Computed values

| Compound | Symmetry | System | Functional | Remark | Result |
|---|---|---|---|---|---|
| a-Ga-Zn-O (cation ratio Ga:Zn = 1:2) | - | Zn atom (bonded to 4 O; 3.34 Å from the defect) at an O vacancy holding one H (charge -1; as H on metal; the missing O was bonded to 2 Ga and 1 Zn; nearest metals Zn at 1.6 Å, Ga at 1.8 Å, Zn at 3.0 Å, Ga at 3.2 Å and Zn at 3.3 Å) | r²SCAN | such values missed their lab check; a learned potential made the glass; metals trap two of the electrons, and in HSE06 such forms are almost never as stable as charge +1 | C_Q(⁶⁷Zn) -18.2 MHz; η (EFG) 0.51 |
| WSi2 | #139 | C11b phase, pure shear stress on the (001) plane in the [100] direction | r²SCAN | - | energy increase ΔE relative to the unsheared crystal at 1.4% shear strain 1.8 meV/atom; energy increase ΔE relative to the unsheared crystal at 3.5% shear strain 11.3 meV/atom; energy increase ΔE relative to the unsheared crystal at 7% shear strain 45.1 meV/atom; energy increase ΔE relative to the unsheared crystal at 10.5% shear strain 99.8 meV/atom; energy increase ΔE relative to the unsheared crystal at 14% shear strain 174.2 meV/atom; energy increase ΔE relative to the unsheared crystal at 17.5% shear strain 266.6 meV/atom |
| amorphous Si3N4 with surface densities of 4.3 NH2 and 4.3 NH per nm² | - | reaction [C2H2O2]H* + RuO4 → [C2H2O2]ORuO2(OH)* at a full inhibitor layer of acetic acid (bound by AcOH + NH2* → C2H3O2* + NH3; 4.3 per nm²), A = 1.16 nm², P = 10 Pa | transition-state theory on rev-vdW-DF2//r2SCAN+rVV10 | not checked against measurements; from a constrained structure, not a true saddle; its edge-sharing tetrahedra may be unusually reactive; one patch of a glass that a learned potential made; the slab has a lower form; with estimated vibrations | Arrhenius activation energy of the reaction from the adsorbed state at 250 °C 1.04 eV; log10 of the rate constant from the adsorbed state in s⁻¹ at 250 °C 1.3; lg(k_rev/s⁻¹), T = 250 °C 0.1; base-10 logarithm of the reactive sticking coefficient, 250 °C -10.3 |
| Si(001)-(2×1):H surface, apart from the reacting sites | - | reaction H2S(g) → SH* + H* (dissociative adsorption) at the two atoms of one dimer (bare Si and bare Si), slab model with a 2.36 nm² lateral cell | HSE06-D3(BJ)//r2SCAN+rVV10 | r2SCAN+rVV10 missed its lab check on barriers | forward reaction barrier from the adsorbed state 0.08 eV; E_TS − E(separated reactants) -0.74 eV; E_a,rev (from an intermediate) 2.04 eV |
| Re(0001) with 5.7 Cl per nm² on its terrace | - | etch step *ReCl2 + *Cl → ReCl3(g) (the Re is an adatom, and takes Cl from the terrace), 1.05 nm² cell | RPBE//r2SCAN+rVV10 | not checked against measurements | reaction energy to the adsorbed products, before desorption 0.43 eV; energy change to the adsorbed product in its lowest-energy binding mode found 0.05 eV |
| clean (010)-oriented NiSi surface (Pnma convention, b shorter than a and c) | - | surface Ni atom (bonded to 4 Si, and to F of the adsorbate; 0.1 Å above the adsorbate-free surface's top heavy atom) beside intact adsorbed WF6, 0.89 nm⁻² coverage | r2SCAN ΔSCF on r2SCAN+rVV10 geometries | its lab check passed, but had no case like this; the thin slab distorts; the surface is metastable, as it has a lower form; partly dissociated, with a bond stretched by over 18%; its calibration, in a metal, may not carry over; at best metastable, as a reacted form is lower | E_B(Ni 2p3/2) (E_F = 0, calibrated to one experimental line) 852.73 eV |
| Ir(CH2CHCH2)* + H* → Ir* + CH3CHCH2* on IrAl(110) (mixed Al/Ir termination) | - | - | optB88-vdW//rev-vdW-DF2 | this method puts whole depositions too far uphill | surface reaction energy ΔE, each adsorbate in its own cell 0.78 eV |
| methylated amorphous SiO2 (a model of SiOCH), with 2.8 Si-CH3 and 1.4 OH per nm² | - | 1,3-dimethylimidazol-2-ylidene adsorbed, 1.45 nm² cell | transition-state theory on ωB97M-V//r2SCAN+rVV10 | not checked against measurements; one patch of a glass that a learned potential made; the slab may have a lower form | Arrhenius activation energy of molecular desorption at 250 °C 1.06 eV; log10 of the rate coefficient for molecular desorption in s⁻¹ at 150 °C 4.6; log10 of the rate coefficient for molecular desorption in s⁻¹ at 250 °C 7.1; log10 of the rate coefficient for molecular desorption in s⁻¹ at 350 °C 8.7; log10 of the rate coefficient for molecular desorption in s⁻¹ at 450 °C 9.8 |